Simulation summary

tetragonal YbCuAs2(100) surface (P4/nmm), 9.7 Å thick film | r²SCAN | electron work function: 4.42 eV
tetragonal AuAg5(110) surface (P4/mmm), 6.1 Å thick film | TM | electron work function: 4.44 eV